According to PET-OMAD-S (machine-learned potential), MgNi<sub>3</sub>Sc<sub>4</sub> [Im-3m, no. 229] has a B<sub>0</sub> of 93 GPa.